r2SCAN+SOC predicts that SrAg2BiF8 (space group P-1) (remark: doubtful: the average over energy may be far from the value at the Fermi level itself, and can even change the other way) has an electronic density of states near the Fermi level (within about 0.4 eV) of 0.489 states/eV per atom.
hybrid DFT (HSE06) predicts that Cu replacing Si (next to 8 Mo and 2 Si) in Mo₅Si₃ (pentamolybdenum trisilicide) (space group C2/c, monoclinic) (site fraction 1/12) has an electronic density of states near the Fermi level (within about 0.4 eV) of 0.444 states/eV per atom.
r2SCAN+D3(BJ)-ATM+SOC gives ZrNb₂N₃ (space group R32, rhombohedral) an electronic density of states near the Fermi level (within about 0.4 eV) of 0.331 states/eV per atom.
hybrid DFT (HSE06) gives Hf replacing Ca (next to 3 Ir and 10 Sn) in Ca₂RuIrSn₄ (space group Amm2, orthorhombic) (site fraction 1/8) an electronic density of states near the Fermi level (within about 0.4 eV) of 0.348 states/eV per atom.
DFT (r2SCAN) predicts that ordered Zr₃.₅Ti₀.₅CoAg₃ (space group I4mm, tetragonal) (remark: doubtful) has an electronic density of states near the Fermi level (within about 0.4 eV) of 0.923 states/eV per atom and a maximum local spin moment of 1.469 Bohr magnetons.
DFT (LDA) gives Na replacing Nb in L10 NbIr (site fraction 1/16) an electronic density of states near the Fermi level (within about 0.4 eV) of 0.862 states/eV per atom.
hybrid DFT (HSE06) gives Ge replacing Sn (site 1 of 2) in Ni₈AgCu₄Sn₃ (space group Pmmm, orthorhombic) (site fraction 1/6) an electronic density of states near the Fermi level (within about 0.4 eV) of 0.286 states/eV per atom.
HISS gives Zr replacing Ca in Ca₂CuO₃ (dicalcium cuprate) (space group Immm, orthorhombic) (site fraction 1/10) an electronic density of states near the Fermi level (within about 0.4 eV) of 0.151 states/eV per atom.
DFT (r2SCAN) gives Y₂Ir₃Ga (space group P6₃/mmc, hexagonal) an electronic density of states near the Fermi level (within about 0.4 eV) of 0.579 states/eV per atom.
DFT-PBEsol gives Y3ScSi6Ge6 (space group Cm) an electronic density of states near the Fermi level (within about 0.4 eV) of 0.352 states/eV per atom, a frequency of the highest optical mode at Γ in the computed cell of 425.4 cm⁻¹ and an energy relative to the composition-weighted average of Y₂Si₃Ge₃ and Sc₂Si₃Ge₃ in their C2/m forms of 5.510 meV per atom.
r2SCAN-L gives Ni substituting for Cu in TaPtCu4 (space group F-43m) (25% Ni) (remark: doubtful: the average over energy may be far from the value at the Fermi level itself, and can even change the other way) an electronic density of states near the Fermi level (within about 0.4 eV) of 0.486 states/eV per atom.
TM gives Ta₃Nb₂VC₆ (space group C2/m, monoclinic) an electronic density of states near the Fermi level (within about 0.4 eV) of 0.398 states/eV per atom.
DFT (LDA) predicts that LaIr2 (space group Fd-3m) has an electronic density of states near the Fermi level (within about 0.4 eV) of 0.731 states/eV per atom.
r2SCAN+D3(BJ) gives a neutral S vacancy (site 3 of 3) in Ta₄MoS₃Se₇ (space group R3m, rhombohedral) (periodic cell with 45 atoms) an electronic density of states near the Fermi level (within about 0.4 eV) of 0.487 states/eV per atom.
optB88-vdW predicts that TaMoRhCo (space group Fmmm) has an electronic density of states near the Fermi level (within about 0.4 eV) of 0.913 states/eV per atom and an energy relative to the composition-weighted average of Mo₂RhCo and Ta₂RhCo in their Pmmm forms of -12.91 meV per atom.
DFT (r2SCAN) predicts that Sr replacing Ba in Ba₂Au₄AgZn₃ (space group C222, orthorhombic) (site fraction 1/6) has an electronic density of states near the Fermi level (within about 0.4 eV) of 0.392 states/eV per atom.
HSE12 gives C substituting for B (site 3 of 3) in Ti2B3 (space group C2/c) (1 in 30) an electronic density of states near the Fermi level (within about 0.4 eV) of 0.182 states/eV per atom.
HISS predicts that a neutral Zr vacancy (site 1 of 2) in ZrTiN2 (space group P-3m1) (48-atom cell) has an electronic density of states near the Fermi level (within about 0.4 eV) of 0.276 states/eV per atom.
hybrid DFT (HSE06) predicts that a neutral V-on-Mn antisite in V5MnSi2 (space group P-4m2) (32-atom cell) has an electronic density of states near the Fermi level (within about 0.4 eV) of 0.632 states/eV per atom.
r2SCAN+SOC gives a neutral N vacancy (next to 3 Ca and 3 Nb) in Ca₄HfNb₃N₈ (space group R3̄m, rhombohedral) (periodic cell with 32 atoms) an electronic density of states near the Fermi level (within about 0.4 eV) of 0.309 states/eV per atom.
WC gives UPtGa₅ (space group P4/mmm, tetragonal) (remark: not the ground state) an electronic density of states near the Fermi level (within about 0.4 eV) of 0.947 states/eV per atom.
DFT (r2SCAN) gives La4IrO7 (space group C2/m) an electronic density of states near the Fermi level (within about 0.4 eV) of 0.187 states/eV per atom.
TM gives Cu₅SnAs (space group P4/mmm, tetragonal) an electronic density of states near the Fermi level (within about 0.4 eV) of 0.276 states/eV per atom.
DFT-PBEsol predicts that a neutral Ta vacancy (next to 12 Ta and 2 Zn) in Ta8Zn (space group I4/mmm) (27-atom cell) has an electronic density of states near the Fermi level (within about 0.4 eV) of 1.017 states/eV per atom.
DFT-PBEsol gives TiTaMoRu (space group F4̄3m, cubic) an electronic density of states near the Fermi level (within about 0.4 eV) of 0.657 states/eV per atom.
hybrid DFT (HSE06) predicts that Na replacing Ca in CaRuO₃ (calcium ruthenium trioxide) (space group P6₃22, hexagonal) (site fraction 1/6) (remark: doubtful: the cells may differ in a second way, such as a distortion that only some of them made, so their differences needn't come from the stated change) has an electronic density of states near the Fermi level (within about 0.4 eV) of 0.271 states/eV per atom.
DFT (r2SCAN) gives a neutral Pd vacancy in La₂Pd₆BSn (space group C2/m, monoclinic) (periodic cell with 30 atoms) an electronic density of states near the Fermi level (within about 0.4 eV) of 0.474 states/eV per atom.
SOGGA predicts that a neutral Pt vacancy (next to 3 Ni, 5 Pd and 4 Pt) in Pt4Pd3Ni (space group C2/m) (32-atom cell) has an electronic density of states near the Fermi level (within about 0.4 eV) of 1.543 states/eV per atom, a spin polarization around the Fermi energy of -19.02 %, a total spin magnetic moment of the cell of 8.033 Bohr magnetons and a maximum local spin moment of 0.858 Bohr magnetons.
r2SCAN+SOC predicts that Se substituting for S in Y6ZnTe3S2 (space group C2/m) (1 in 6) has an electronic density of states near the Fermi level (within about 0.4 eV) of 0.390 states/eV per atom.
HSE06+D3(BJ) predicts that a neutral Se-on-Sn antisite in YSnSe₂O (space group P4/nmm, tetragonal) (periodic cell with 30 atoms) (remark: doubtful) has an electronic density of states near the Fermi level (within about 0.4 eV) of 0.148 states/eV per atom.
hybrid DFT (HSE06) gives O replacing N in Y₄N₃ (space group Pm3̄m, cubic) (site fraction 1/24) (remark: doubtful) an electronic density of states near the Fermi level (within about 0.4 eV) of 0.295 states/eV per atom.
hybrid DFT (HSE06) predicts that Ta5Nb2MoC8 (space group C2/m) has an electronic density of states near the Fermi level (within about 0.4 eV) of 0.272 states/eV per atom.